DFT results

We ran r2SCAN+rVV10 on antipolar orthorhombic Pbca Hf0.5Zr0.5O2 with cation fractions of 6.25% scandium and 6.25% phosphorus (stress-free, one quasi-random Hf14Zr14Sc2P2O64 cell) and found that its mean Bader charge of Sc is 2.13 e, its mean Bader charge of Hf is 2.73 e, its mean Bader charge of Zr is 2.69 e, its mean Bader charge of P is 3.84 e and its mean Bader charge of O is -1.37 e.
We ran HSE on a pair made of interstitial Na and substitutional Au in diamond cubic Si (Fd-3m) (in its lowest form at each charge) and found that its change in formation energy at a hydrostatic volume change of -1.5% (charge -1, Fermi level at the valence band top) is 160 meV, its change in formation energy at a hydrostatic volume change of +1.5% (charge -1, Fermi level at the valence band top) is -157 meV, its change in formation energy at -2% biaxial strain in the (001) plane in the most favourable orientation (charge -1, Fermi level at the valence band top) is 111 meV, its change in formation energy at -1% strain under uniaxial stress along [110] in the most favourable orientation (charge -1, Fermi level at the valence band top) is -70 meV and its change in formation energy at +1% strain under uniaxial stress along [110] in the most favourable orientation (charge -1, Fermi level at the valence band top) is -135 meV.
When the initial complex formed between IrH(PF3)3 and CH3OH in the gas phase before the oxidative-addition step that yields IrH2(CH3O)(PF3)3 (singlet) is calculated with ωB97X-D3(BJ), the entropy at 298 K and 1 bar relative to the separated reactants is -164.5 J/(mol K) and the total Hirshfeld charge on the first reactant's atoms is -0.18 e.
We ran HISS on the oxygen vacancy with added fluorine near the interface between GeO2 and (001) germanium (0.4 Å into the amorphous GeO2 from interface 1) (remark: one site in one model; not checked against measurements) and found that its binding energy (positive if bound) relative to a free F atom (charge +1 before and after) is 5.12 eV, its binding energy (positive if bound) relative to a free F atom (charge 0 before and after) is 4.03 eV, its binding energy (positive if bound) relative to a free F atom (charge -1 before and after) is 4.70 eV, its binding energy (positive if bound) relative to a free F atom (Fermi level at the VBM of Ge) is 4.91 eV, its binding energy (positive if bound) relative to a free F atom (Fermi level at mid-gap of Ge) is 4.45 eV and its binding energy (positive if bound) relative to a free F atom (Fermi level at the CBM of Ge) is 4.23 eV.